Computed values

Within PBEsol, Pt at the Ru(0001)/bcc Ta(110) coincidence interface (areal solute density 1/0.76 nm⁻², commensurate 6:5 surface cells, θ = 19.5°, ε(Ta) = 0.2%, -1.8%) (remark: not checked against measurements; an idealized interface, with no sites tried inside the Ta) is found to have an energy change on moving the solute from a substitutional site in bulk Ru to the most stable segregation site of -0.48 eV.
hcp Ru (10-13)[1-210] symmetric tilt grain boundary containing In (substituted for the most compressed Ru atom, one solute atom per 0.67 nm² of grain boundary) was studied in r2SCAN (remark: this method missed its lab check), where its ΔE_seg (bulk Ru substitutional reference, negative = exothermic segregation) equals -0.32 eV.
F at the Ru(0001)/TiN(111) coincidence interface with N-terminated TiN (substituting for Ru 1.2 Å from the interface plane, one solute atom per 1.01 nm², matched at 16:13 surface cells, rotated by 13.9°, TiN strained by 0.3% and 0.3%) was studied in r2SCAN (remark: not checked against measurements; an idealized interface, with no sites tried inside the TiN), where its ΔE_seg (bulk Ru substitutional reference, negative = exothermic segregation) equals -1.85 eV.
Within r2SCAN+rVV10, Cl at the coincidence interface of Ru(0001) with two sheets of graphene (substituting on the most open Ru site, one solute atom per 0.82 nm², matched at 13:16 surface cells, rotated by 13.9°, graphene strained by -1% and -1%) (remark: not checked against measurements; an idealized interface, with no sites tried inside the graphene) is found to have a ΔE_seg (bulk Ru substitutional reference, negative = exothermic segregation) of -3.10 eV.
S at the Ru(0001)/Ta-terminated WC-type TaN(0001) coincidence interface (Γ = 1/1.01 atoms/nm², 16:13 interface supercell, twisted by 13.9°, TaN lattice strained 2.2% and 2.2%) was studied in PBEsol (remark: not checked against measurements; an idealized interface, with no sites tried inside the TaN), where its energy change on moving the solute from a substitutional site in bulk Ru to the most stable segregation site equals -1.83 eV.